P-for-Si substitution at the (114)[1-10] symmetric tilt grain boundary in MoSi2 with the C11b structure, solute swapped for a Si atom 2.0 Å from the plane of the boundary, one per 0.81 nm² of boundary area; r²SCAN (remark: not checked against measurements); solute segregation energy, referenced to a substitutional site in bulk MoSi2 (negative values favour segregation) -0.39 eV